| compound | space group | theory | formation energy [eV/atom] |
|---|---|---|---|
| Ra₂ScSbO₆ | Fm3̄m | r2SCAN | -2.9 |